| crystal | space group | case | method | remark | result |
|---|---|---|---|---|---|
| perovskite (SrTiO<sub>3</sub>)_4 containing 1 substitutional Hf at Ti positions | - | (001) film at +1% biaxial strain, space group P1, pseudocubic axes a ≤ b | DFT (LDA) | not checked against measurements; for one orientation of the dopants | cell length a 3.942 angstrom; unit cell parameter b 3.942 angstrom; c 3.888 angstrom; V<sub>f</sub>.u. 60.41 Å^3; mean interoctahedral B–X–B bond angle 164.9 deg; maximum lattice angle deviation from 90° 0.2 deg |
| elementary step SiFI₃* + * → SiFI₂* + I* on C54-TiSi₂(111) with Si termination | - | - | rev-vdW-DF2 | - | Si-I bond length in the transition state (breaking bond) 2.64 angstrom; absolute value of the transition-state imaginary frequency, frozen slab 50 1/cm; net Bader charge of the adsorbate at the transition state -0.21 e; ZPE(TS) − ZPE(reactant state) -0.01 eV |
| Ge-doped polar orthorhombic (Pca2_1) Hf<sub>0.5</sub>Zr<sub>0.5</sub>O<sub>2</sub> with Ge on 3.12% of the cation sites and uncompensated vacancies on 3.12% of the O sites | - | stress-free, one quasi-random Zr16Hf15GeO62 cell, uniform polarization reversal through the tetragonal structure | DFT (LDA) | the same calculation in r2SCAN+rVV10 missed its lab check; real films switch at far lower fields | homogeneous-switching coercive field from the path's steepest slope, forward 12.9 MV/cm; intrinsic switching field from the maximum slope of the energy path, backward 7.1 MV/cm |
| CH<sub>3</sub>C(O)<sub>2</sub>CHC(CH<sub>3</sub>)O(ad) → acac(ad) + O(ad) on ruthenium (10-11) | - | acac: acetylacetonate | harmonic transition-state theory on r2SCAN+rVV10//rev-vdW-DF2 | the same calculation in rev-vdW-DF2 missed its lab check on barriers | log₁₀ of the forward rate constant k<sub>f</sub> (s⁻¹) at 200 °C 9.7; log₁₀ of the forward rate constant k<sub>f</sub> (s⁻¹) at 300 °C 10.4; log₁₀ of the forward rate constant k<sub>f</sub> (s⁻¹) at 400 °C 10.9; log10 of the reverse rate constant in s⁻¹ at 300 °C, per site at unit coverages 0.2 |
| Ge(100)-(2×1) with 0.5 ML OH and 0.5 ML H (one of each on every dimer, OH all on one side of the row) | - | band of the O-H stretch of OH bonded to Ge (4 modes per cell) at the reacting site before the step O-H* + SiMe3(NMe2) → O-SiMe3* + HNMe2, 1.3 nm² cell | DFT (PBEsol) | not checked against measurements | I<sub>IR</sub> per cell (E ⊥ surface) 65 km/mol |
| adsorbate-free Ta(110) surface | - | ordered monolayer of the phosphonic acid C4H11O3P (R-PO(OH)2 → RPO3H* + ½ H2, R = butyl), 3.72 molecules per nm², 2 per cell | BEEF-vdW on rev-vdW-DF2 geometries | this kind of calculation missed its lab check; such changes were mostly too negative | ΔWF upon coating -2.33 eV |
| t-ZrO<sub>2</sub>:Sc (P42/nmc) with 6.25% Sc on the cation sublattice and 1.56% charge-compensating V_O on the O sublattice | - | clamped to the polar phase's (111) plane at +3% biaxial strain, in its own lowest orientation, one quasi-random Zr30Sc2O63 cell | r2SCAN+rVV10 | the tetragonal cell is distorted, and is tetragonal only on average | V per cation 34.51 Å^3; σ<sub>∥</sub> (mean in-plane stress, tensile positive) 4.3 GPa |
| cubic Y2O3 | Ia-3 | B on O's site, with the pure elements as reservoirs | hybrid DFT (HSE06) | not checked against measurements | ΔE<sub>f</sub>(q = -1) with the Fermi energy at the VBM 13.56 eV; ΔE<sub>f</sub>(q = -3) with the Fermi energy at the VBM 24.30 eV |
| protolytic elimination of HBr from MoO<sub>2</sub>Br<sub>2</sub> + HI to form MoO<sub>2</sub>BrI in the gas phase | - | - | r2SCAN-D4//ωB97X-D3(BJ) | the same calculation in ωB97M-V missed its lab check on transition metals' reaction enthalpies | ΔH of reaction at 298 K 4.6 kJ mol⁻¹ |
| O out-diffusion at the Si-terminated tetragonal WSi<sub>2</sub>(112) surface | - | 1.2 O atoms/nm², from its most stable site up to 2.15 Å deep to that on the surface | r2SCAN+rVV10 + harmonic transition-state theory on rescaled rev-vdW-DF2 geometries and vibrations | not checked against measurements; a host atom moved far off its site; almost no barrier, so only a formal rate | log₁₀[k(200 °C)/s⁻¹] 12.8; log₁₀[k(300 °C)/s⁻¹] 12.8; log₁₀[k(400 °C)/s⁻¹] 12.9 |
| wurtzite ZnO | P6<sub>3</sub>mc, #186 | Cu atom occupying a Zn lattice site next to a F atom occupying an O lattice site, charge 0, atom: O with 3 Zn at 1.93 to 1.94 Å and 1 Cu at 2.18 Å, 2.2 Å from the defect | DFT (r2SCAN) | - | ground-state q<sub>Bader</sub>(O) -1.25 e; defect-induced change in the Bader charge on oxygen 0.02 e |
| ZrO<sub>2</sub> with the monoclinic P21/c crystal structure | - | clamped to the polar phase's (101) plane at +1% biaxial strain, in its own lowest orientation | DFT (PBEsol) | not checked against measurements | pseudocubic short-axis length 5.039 angstrom; intermediate pseudocubic lattice parameter 5.101 angstrom; longest edge of the pseudocubic cell 5.317 angstrom |
| α-cristobalite SiO2(101) with 4.9 F per nm² | - | surface Si atom (bonded to F and 3 O, and to N of the adsorbate; 1.2 Å below the adsorbate-free surface's top heavy atom) beside intact adsorbed HNMe2, coverage 0.61 per nm² | r2SCAN+rVV10 | - | Si–F bond length 1.61 angstrom; minimum bond distance r<sub>min</sub>(Si–O) 1.64 angstrom; d<sub>max</sub>(Si–O) 1.70 angstrom; Si(surface)-N(adsorbate) bond distance 2.07 angstrom |
| W(110) (clean surface) | - | reaction [C2H6N]* + HfCp2Cl2 → Cl* + [C2H6N]Hf(C5H5)2Cl (HfCp2Cl2 = dichlorobis(cyclopentadienyl)hafnium) at a full inhibitor layer of bis(dimethylamino)dimethylsilane (bound by SiMe2(NMe2)2 → SiC4H12N* + C2H6N*; 1.3 per nm²), 1.48 nm² cell, gas at 10 Pa | transition-state theory on rev-vdW-DF2//r2SCAN+rVV10 | not checked against measurements; from a constrained structure, not a true saddle; with estimated vibrations | log10 of the rate constant from the adsorbed state in s⁻¹ at 250 °C -4.3 |
| anatase TiO<sub>2</sub>:Ba,Ta (1 Ba and 2 Ta at Ti sites, 8-formula-unit cell) | - | lowest arrangement found, stress-free, space group P2 | r2SCAN+rVV10 | not checked against measurements | avg. bond distance for Ti 1.914 angstrom; minimum bond length around Ti 1.727 angstrom; ECoN(Ti) 5.2; maximum Ti displacement from the ideal position 0.38 angstrom; avg. bond distance for Ta 1.973 angstrom; minimum bond length around Ta 1.881 angstrom |
| amorphous InGaZnO_x (In/Ga/Zn molar ratio 2/1/3) | - | Zn atom (neighbours O at 1.89, 1.96 and 1.97 Å; H at 1.74 Å; nearest metal Zn at 2.96 Å; 1.74 Å from the defect) at an O vacancy holding one H (charge +1; as H on metal; the missing O was bonded to 2 In and 2 Zn; nearest metals In at 1.9 Å, Zn at 1.9 Å, In at 2.4 Å, Zn at 2.4 Å and Zn at 3.7 Å) | LAK on r2SCAN geometries | such values missed their lab check; a learned potential made the glass | nuclear quadrupole coupling constant C_Q of ⁶⁷Zn 24.6 MHz; quadrupole asymmetry parameter η 0.73 |
| baddeleyite-type HfO<sub>2</sub> | - | Ti atom occupying a Hf lattice site, neutral | DFT (PBEsol) | - | minimum principal value of the onsite force-constant tensor Φ<sub>ii</sub> of the titanium atom 16.7 eV/Å²; on-site IFC of Ti (intermediate axis) 18.3 eV/Å²; on-site IFC of Ti (stiffest axis) 19.6 eV/Å² |
| Σ35 (513)[11-2] symmetric tilt grain boundary in fcc Ir | - | - | DFT (r2SCAN) | this method missed its lab check | grain boundary energy (γ<sub>gb</sub>) 1.643 J m⁻²; ΔV/A 0.37 angstrom |
| ordered Hf<sub>0.5</sub>Zr<sub>0.5</sub>O<sub>2</sub> | Pc, #7 | Cu atom occupying a Hf lattice site, polar orthorhombic phase, Hf and Zr in alternate (001) planes, charge 0, spin 3/2, about C1 symmetry, nucleus: O with 1 Cu at 1.96 Å and 2 Zr at 2.03 to 2.15 Å, 1.96 Å from the atom with the most spin | r2SCAN on HSE06 geometries | a lower, rearranged state exists; in a test radical the isotropic part was over 25% off the all-electron value | isotropic ¹⁷O HFCC -21.0 MHz; ¹⁷O dipolar hyperfine coupling T (A∥ = a<sub>iso</sub> + 2T) -11.3 MHz |
| the gas-phase abstraction PtCl2(CO)2 + H → PtCl(CO)2 + HCl | - | - | ωB97X-D3(BJ) | - | r(Pt–Cl) of the reacting bond in the first reactant 2.28 angstrom; BO_Mayer(Pt–Cl) of the reacting bond in reactant 1 0.81; Hirshfeld atomic charge on platinum in reactant 1 0.33 e |
| LaIr2B2C | I4/mmm | r2SCAN structure | LAK + Boltzmann transport with a constant mean free path | the same calculation in r2SCAN missed its lab check | apparent carrier density 1/(e·abs(⟨R<sub>H</sub>⟩)) at 295 K 2.03 ×10²² cm⁻³; 295 K Hall mobility per nm of MFP 2.39 cm²/Vs |
| 4H-SiC | - | interstitial Si, net spin 0 μB at charge +4 and 1 μB at charge +3, in a metastable form at charge +3 | DD-r2SCAN + one-dimensional multiphonon theory with HSE06 coupling | one charge is never the lowest (negative U); an unsure charge correction; from an extrapolated curve; other routes probably dominate; such values missed their lab check badly, and real capture can be far faster | direct multiphonon electron capture cross-section at room temperature, charge state +4 8.3e-20 cm² |
| Cu | Fm-3m, #225 | B diffusing interstitially, at the highest saddle for diffusion in three dimensions, B next to 6 Cu | DFT (r2SCAN) | - | B Bader charge -0.12 e; B Bader volume 7.4 Å^3 |
| amorphous InGaZnO_x (In/Ga/Zn molar ratio 10/1/1) | - | Zn atom (bonded to 4 O at 1.92 to 2.06 Å), defect-free, quenched sample 4 | r2SCAN with semicore states | such values missed their lab check; a learned potential made the glass | nuclear quadrupole coupling constant C_Q of ⁶⁷Zn 17.5 MHz |